Computed values

1. NaLi5Sn4 (space group R3m): r2SCAN+SOC (remark: The undoped crystal's own electrons and holes change the coefficient by 10 μV/K or more up to 10²¹ per cm³ at 300 K, up to 10²¹ at 600 K and up to 10²¹ at 900 K, and the second set's often at heavier doping and lower temperature too. Those values, of which some even have their sign reversed, hang on the overlap, and on giving electrons and holes the same relaxation time. r2SCAN can close a real gap. HSE06 gives these bands no gap) intrinsic electrical conductivity in the a direction divided by the relaxation time at room temperature 160 ×10¹⁸ per Ω m s, intrinsic electrical conductivity in the a direction divided by the relaxation time at 600 K 170 ×10¹⁸ per Ω m s, intrinsic electrical conductivity in the a direction divided by the relaxation time at 900 K 170 ×10¹⁸ per Ω m s, intrinsic σ/τ along c at room temperature 120 ×10¹⁸ per Ω m s, intrinsic σ/τ along c at 600 K 120 ×10¹⁸ per Ω m s, intrinsic σ/τ along c at 900 K 110 ×10¹⁸ per Ω m s
2. Se$_6$Sn$_2$Te (space group #12): HSE06+SOC intrinsic σ/τ at room temperature 3.2e-05 ×10¹⁸ per Ω m s, intrinsic σ/τ at 600 K 0.028 ×10¹⁸ per Ω m s, intrinsic σ/τ at 900 K 0.35 ×10¹⁸ per Ω m s
3. As$_4$BeSn$_2$Zn (space group #121): r2SCAN+SOC (remark: The undoped crystal's own electrons and holes change the coefficient by 10 μV/K or more up to 10¹⁸ per cm³ at 600 K and up to 10¹⁹ at 900 K, and the second set's often at heavier doping and lower temperature too. Those values, of which some even have their sign reversed, hang on the gap, and on giving electrons and holes the same relaxation time. r2SCAN usually makes a gap too narrow. HSE06 gives these bands a gap of 0.73 eV) intrinsic σ/τ at room temperature 0.00059 ×10¹⁸ per Ω m s, intrinsic σ/τ at 600 K 0.076 ×10¹⁸ per Ω m s, intrinsic σ/τ at 900 K 0.54 ×10¹⁸ per Ω m s
4. DyP (space group Fm-3m): r2SCAN+SOC (remark: The undoped crystal's own electrons and holes change the coefficient by 10 μV/K or more up to 10²⁰ per cm³ at 300 K, up to 10²¹ at 600 K and up to 10²¹ at 900 K, and the second set's often at heavier doping and lower temperature too. Those values, of which some even have their sign reversed, hang on the overlap, and on giving electrons and holes the same relaxation time. r2SCAN can close a real gap. In the DFT code and without spin-orbit coupling, HSE06 gives these bands no gap) intrinsic σ/τ at room temperature 77 ×10¹⁸ per Ω m s, intrinsic σ/τ at 600 K 79 ×10¹⁸ per Ω m s, intrinsic σ/τ at 900 K 82 ×10¹⁸ per Ω m s
5. Sb$_2$Zn (space group #14): HSE06+SOC intrinsic σ/τ at 600 K 0.0024 ×10¹⁸ per Ω m s, intrinsic σ/τ at 900 K 0.063 ×10¹⁸ per Ω m s
6. SrMg3Si2 (space group C2/m): HSE06+SOC smallest principal value of intrinsic σ/τ at room temperature 33 ×10¹⁸ per Ω m s, smallest principal value of intrinsic σ/τ at 600 K 33 ×10¹⁸ per Ω m s, smallest principal value of intrinsic σ/τ at 900 K 33 ×10¹⁸ per Ω m s
7. TiS3 (space group P21/m): HSE06+SOC relaxation-time-normalized electrical conductivity of the undoped crystal along its most conductive axis at 600 K 0.00031 ×10¹⁸ per Ω m s, relaxation-time-normalized electrical conductivity of the undoped crystal along its most conductive axis at 900 K 0.020 ×10¹⁸ per Ω m s, relaxation-time-normalized conductivity at 600 K (undoped, second-highest principal value) 0.00027 ×10¹⁸ per Ω m s, relaxation-time-normalized conductivity at 900 K (undoped, second-highest principal value) 0.014 ×10¹⁸ per Ω m s, smallest principal value of intrinsic σ/τ at 600 K 2.2e-05 ×10¹⁸ per Ω m s, smallest principal value of intrinsic σ/τ at 900 K 0.0011 ×10¹⁸ per Ω m s
8. AsAuSe (space group #29): r2SCAN+SOC (remark: The undoped crystal's own electrons and holes change the coefficient by 10 μV/K or more up to 10¹⁹ per cm³ at 600 K and up to 10¹⁹ at 900 K, and the second set's often at heavier doping and lower temperature too. Those values, of which some even have their sign reversed, hang on the gap, and on giving electrons and holes the same relaxation time. r2SCAN usually makes a gap too narrow. HSE06 gives these bands a gap of 0.71 eV) intrinsic σ/τ along c at room temperature 0.00070 ×10¹⁸ per Ω m s, intrinsic σ/τ along c at 600 K 0.14 ×10¹⁸ per Ω m s, intrinsic σ/τ along c at 900 K 0.94 ×10¹⁸ per Ω m s
9. Bi$_2$Se$_2$Te (space group #160): r2SCAN+SOC (remark: The undoped crystal's own electrons and holes change the coefficient by 10 μV/K or more up to 10¹⁸ per cm³ at 300 K, up to 10¹⁹ at 600 K and up to 10²⁰ at 900 K, and the second set's often at heavier doping and lower temperature too. Those values, of which some even have their sign reversed, hang on the gap, and on giving electrons and holes the same relaxation time. r2SCAN usually makes a gap too narrow. HSE06 gives these bands a gap of 0.06 eV) intrinsic σ/τ at room temperature 0.23 ×10¹⁸ per Ω m s, intrinsic σ/τ at 600 K 1.3 ×10¹⁸ per Ω m s, intrinsic σ/τ at 900 K 3.3 ×10¹⁸ per Ω m s
10. chalcopyrite ZGP: r2SCAN+SOC intrinsic σ/τ at 900 K 0.0019 ×10¹⁸ per Ω m s
11. Ba2Ca2P2S (space group I4/mmm): HSE06+SOC intrinsic σ/τ at 600 K 0.00013 ×10¹⁸ per Ω m s, intrinsic σ/τ at 900 K 0.0085 ×10¹⁸ per Ω m s
12. YBiO4 (space group P2/c): r2SCAN+SOC (remark: The undoped crystal's own electrons and holes change the coefficient by 10 μV/K or more up to 10¹⁸ per cm³ at 900 K, and the second set's often at heavier doping and lower temperature too. Those values hang on the gap, and on giving electrons and holes the same relaxation time. r2SCAN usually makes a gap too narrow. HSE06 gives these bands a gap of 2.20 eV) relaxation-time-normalized electrical conductivity of the undoped crystal along its most conductive axis at 900 K 0.0082 ×10¹⁸ per Ω m s, relaxation-time-normalized conductivity at 900 K (undoped, second-highest principal value) 0.0051 ×10¹⁸ per Ω m s, smallest principal value of intrinsic σ/τ at 900 K 0.0046 ×10¹⁸ per Ω m s